DFT results

At the DFT (PBEsol) level, InPd2Y (Fm-3m) shows a K0 of 119 GPa. At the DFT (r2SCAN) level, NiI (Fm-3m) shows a density of electronic states g(E) within roughly 0.2 eV on either side of the Fermi level of 0.783 states/eV per atom, a mean Fermi velocity ⟨vF⟩ of 5.682 10⁵ m/s, a Drude plasma energy ħω_p averaged over directions of 5.817 eV and a bulk resistivity × MFP, directional mean of 8.474 10⁻¹⁶ Ω m². According to PET-MAD-S 1.6 (machine-learned potential), TiNbB (P3m1) has a mean atomic volume of 14.4 Å^3/atom. According to DFT (r2SCAN), rock-salt BaTe (Fm-3m) ((001) in-plane biaxial strain of -1%) (remark: doubtful) has an electron band mass of 0.38 m_e.